Calculated properties

r2SCAN+rVV10 predicts that the (001) surface of Pt3Rh6Se16 (P2/m) (another cut) has a surface energy of 0.47 J/m². r2SCAN predicts that the tetragonal NiPd₃ (102) surface (P4/mmm) has a surface energy of 1.57 J/m². r2SCAN gives the rhombohedral Nb₆Ni₁₆Ge₃As₄ (112̄0) surface (R3̄m) (treated as non-magnetic) a surface energy of 1.88 J/m². r2SCAN+rVV10 predicts that the (111) surface of PtInSn (F-43m) has a surface energy of 1.02 J/m². r2SCAN+rVV10 gives the scrutinyite-type tin dioxide (110) surface a surface energy of 1.72 J/m². r2SCAN predicts that the tetragonal Cu₅PdSe₄ (111) surface (P4̄) has a surface energy of 0.47 J/m². r2SCAN+rVV10 gives the monoclinic Li₂TbYTe₄ (001) surface (P2/m) a surface energy of 0.50 J/m². r2SCAN gives the orthorhombic ErScS₃ (001) surface (Pnma) a surface energy of 0.88 J/m². r2SCAN gives the rhombohedral Al₃RuO₆ (123̄2) surface (R3̄c) a surface energy of 2.10 J/m². r2SCAN gives the monoclinic MgNb₃₅N₁₈ (111̄) surface (Cm) a surface energy of 2.69 J/m². r2SCAN gives the hexagonal Na₃RhAu₂Sn₃ (101̄0) surface (P6̄2m) a surface energy of 0.61 J/m². r2SCAN gives the (115) surface of TiNi15Si4 (P4/mmm) (no spin) a surface energy of 2.19 J/m².